Calculated properties

Q: What does r2SCAN give for stannite Ag2ZnSiS4?
A: The formation enthalpy is -0.58 eV/atom.

Q: What does r2SCAN give for YPd5Sn (P4/mmm)?
A: The formation enthalpy is -0.71 eV/atom.

Q: What does HSE06 give for Tl3AsO4 (P63)?
A: The formation enthalpy is -1.08 eV/atom.

Q: What does r2SCAN give for Pd8InSb2 (C2/m)?
A: The formation enthalpy is -0.44 eV/atom.

Q: What does r2SCAN give for Ni5Cu3 (R-3m)?
A: The formation enthalpy is 0.01 eV/atom.

Task: estimate the r²SCAN+rVV10 result for Sr7Au3 (P63mc).
Answer: formation enthalpy -0.51 eV/atom

Q: What does r²SCAN+rVV10 give for Ta3SeI7 (P63mc)?
A: The formation enthalpy is -0.62 eV/atom.

Task: estimate the r²SCAN+rVV10 result for In2TeS2 (I41md).
Answer: formation enthalpy -0.62 eV/atom